Simulation summary

formula; space group; system; theory; cleaving energy [J m⁻²]
W3Mo2S5Se5; Cm; sheet, 2 layers; r2SCAN+D3(BJ)-ATM; 0.33
hafnium tin selenide (Hf2SnSe6); C2/m; freestanding sheet, N = 2 layers; r2SCAN+D3(BJ); 0.33
SbAt3; R-3; freestanding sheet, 1L; PET-MAD-S 1.6+D3(BJ) (machine-learned potential); 0.25
InSbS3; C2/m; freestanding sheet, N = 2 layers; r2SCAN+D3(BJ)-ATM; 0.23
As2OS2; P1; freestanding sheet, N = 2 layers; SevenNet-0+D3(BJ) (machine-learned potential); 0.38
ZrHf2Se4Te2; Cm; freestanding sheet, 1L; HSE06+D3; 0.24
Ta2W3S10; Cm; sheet, 2 layers; r2SCAN+D3(BJ); 0.51
AuPS2; Pm; sheet, 1 layer; HSE06+D3; 0.26
bulk Janus 2H-MoSSe; -; freestanding sheet, N = 2 layers; PET-OMat-S+D3(BJ) (machine-learned potential); 0.57
ordered SnS1.5Se0.5; Cm; freestanding sheet, N = 2 layers; r2SCAN+D3(BJ); 0.30
HfZr3S8; R-3m; sheet, 1 layer; r2SCAN+D3(BJ); 0.31
ordered GaSe0.5S0.5; R3m; freestanding sheet, N = 4 layers; r2SCAN+D3(BJ); 0.28
TiS2 (titanium disulfide); P63mc; freestanding sheet, N = 3 layers; HSE06+D3; 0.29
Ge4SSe3; P21/m; sheet, 2 layers; rVV10; 0.51
ordered MoS1.5Se0.5; Pmc21; freestanding sheet, N = 3 layers; r2SCAN+D3(BJ); 0.49
Ge2PtSe2Te2; C2/m; freestanding sheet, 1L; HSE06+D3; 0.25
magnesium platinum oxide (MgPt3O8); R-3m; freestanding sheet, 1L; rVV10; 0.46
PbClI; P3m1; freestanding sheet, N = 3 layers; rev-vdW-DF2; 0.19
CoSb2F12 (cobalt(II) hexafluoroantimonate); P-1; freestanding sheet, N = 2 layers; r2SCAN+rVV10; 0.30
hafnium titanium vanadium selenide (Hf2Ti2VSe10); C2/m; freestanding sheet, N = 2 layers; rVV10; 0.43
SrPbZn2O2S2; P3m1; sheet, 2 layers; rev-vdW-DF2; 2.33
TlBr (thallium bromide); Cmcm; freestanding sheet, N = 4 layers; rev-vdW-DF2; 0.32
Sn2VS2Se4; Cm; freestanding sheet, 1L; rVV10; 0.39
orthorhombic PdS2; Pbca; sheet, 2 layers; rev-vdW-DF2; 0.42